Pt₂GeO₆ (space group C2/m, no. 12); r2SCAN+rVV10; theoretical density 9.018 g/cc; average nearest-neighbor distance 1.963 angstrom; cell length a 12.25 angstrom; b-axis lattice constant 3.026 angstrom; c 5.578 angstrom; lattice parameter β (conventional cell) 95.36 °
Ga₅AlN₄Sb₂ (space group P3m1, no. 156); hybrid DFT (HSE06); V/N 16 Å³/atom
VFeSb (space group P63/mmc), +1.5% uniaxial strain along [1-100]; PBEsol+SOC (remark: doubtful); net spin moment 0.2 μ_B/atom
Ni₃Zn (space group P4/mmm, no. 123); SCAN+rVV10; V/N 11 Å³/atom
ScGa₅N₆ (space group P4̄m2, no. 115); r2SCAN50; computed minimum vertical band gap 5.969 eV
Sr₈CoIrAu₂ (space group I4/mmm, no. 139); BLYP; E_form -0.4 eV per atom
spinel nickel germanate, biaxially strained by -2% in the (001) plane; DFT (r2SCAN); maximum local spin moment 1.670 Bohr magnetons; strain-induced change in total energy 8.472 meV atom⁻¹; mean in-plane stress σ∥ (positive = tensile) -7.031 GPa [observed: unstrained Ni2GeO4 (cubic, Fd-3m): ordered moment = 2.2 μB (for Ni, 4.2 K)]
Hf2CuH2 (space group I4/mmm); hybrid DFT (HSE06) (remark: doubtful: it relaxed to a cell whose proportions differ from the given one's by over 8%; without LO-TO splitting); highest Γ-point phonon frequency 1297 1/cm